Calculated properties

Ga3Al2As4Sb (Cm) / hybrid DFT (HSE06) / cell length a: 13.54 Å / unit-cell edge length b: 4.084 Å / c-axis length: 10.01 Å / D_calc: 4.718 g cm⁻³ / mean nearest-neighbour distance: 2.477 Å / conventional unit cell angle β: 119.5 deg
Al5Ru7Nb2 (P2/m, #10), neutral Va_{Ru} (site 1 of 4), 28-atom simulation cell, with respect to the elemental phases / DFT (LDA) (remark: doubtful: it includes the strain energy of another functional's geometry) / ΔE_f: 1.83 eV
SnZn2Ru4Ge (P4/mmm, #123), Pb_{Sn}, substitution level 1/4 / DFT (PBEsol) / energy of substitution: 1.59 eV
Rh2NiAl3 (P4/mmm), neutral Ni vacancy, 24-atom cell / DFT (r2SCAN) / mean radial shift ⟨Δr⟩ of the defect's first neighbours (negative if inward): -0.050 Å / maximum atomic displacement in the host lattice: 0.058 Å
Cu5LaBa2S6 (C2/m, #12) / HISS / calculated largest spacing between adjacent energy levels near the Fermi level: 2.138 eV / calculated HOMO-LUMO energy gap ΔE_HL: 2.138 eV
lithium orthoniobate (I-43m, #217), Si_{Li}, substitution level 1/12 / WC / calculated largest spacing between adjacent energy levels near the Fermi level: 2.532 eV / calculated HOMO-LUMO energy gap ΔE_HL: 0.000 eV
In4Y3Sr (P4/mmm, #123) / optB88-vdW / electronic DOS in a window of about ±0.4 eV centered on the Fermi energy: 0.627 states/eV per atom
(0001) Al3Cr surface (P6_3/mmc, #194), 9.1 Å thick / DFT (PBEsol) / work function Φ: 4.43 eV